Simulation summary

Compound  Symmetry  System  Functional  Remark  Result  observed
HfPtSi2  Pmc2_1, orthorhombic  -2.4% biaxial strain in the (010) plane  PBE  -  calculated bandgap 0.0 eV  -
Hg3SeTe2  Imm2, orthorhombic  -  Stillinger-Weber (force field)  -  average volume per atom 32 Å³/atom  -
hexagonal zinc(II) sulfide  -  +1.5% uniaxial strain along [1-100]  HSE06@PBE  -  calculated bandgap 3.2 eV  unstrained ZnS (2H, P63mc): band gap = 3.91 eV (2 K, gap at Gamma)
PdNiSi2  Pmn2_1, orthorhombic  -  PBE  -  density of states N(E) averaged over approximately E_F ± 0.2 eV 0.266 states/eV per atom  -
Ni4SiV3  Pm, monoclinic  -  PBEsol  -  average volume per atom 11 Å³/atom  -
h-boron nitride  -  -4.5% biaxial strain in the (0001) plane  rev-vdW-DF2  -  CBM effective mass 0.53 m0  -
RbFeZr2O6  Amm2, orthorhombic  -  r2SCAN  not the ground state; doubtful: it includes the strain energy of another functional's geometry  enthalpy of formation -2.7 eV/atom  -
SnZn4S5  R3m  -  r2SCAN  doubtful: it includes the strain energy of another functional's geometry  enthalpy of formation -0.8 eV/atom  -
FeB-type hafnium monosilicide  -  -  PBE  -  density of states at the Fermi level 0.197 states/eV per atom  -
LaYAl2O6  I-42m, tetragonal  +0.8% biaxial strain in the (001) plane  PBEsol  -  CBM effective mass 0.64 m0  -
NaLiCl2  R-3m, rhombohedral  -  PBE  -  enthalpy of formation -1.8 eV/atom  -
2H-CuAlO2  P63/mmc  -2% biaxial strain in the (0001) plane  PBEsol  doubtful  mean in-plane stress σ_∥ (positive = tensile) -7.585 GPa  -
PtPd3GeSi3  Pm, monoclinic  -  PET-OMat-S (machine-learned potential)  -  lowest q = 0 optical phonon frequency ν_opt (minus sign if imaginary) 68.44 1/cm  -
TaWTe8  P422  -  r2SCAN  -  calculated bandgap 0.0 eV  -
Ta2AgCu3  P3m1, trigonal  -  EAM (force field)  without LO-TO splitting  highest phonon wavenumber at q = 0 (without LO–TO splitting) 232 1/cm  -
Ga2SeS  -  2D sheet  HSE03  -  calculated smallest valence-to-conduction band gap at the same k-point 3.194 eV  -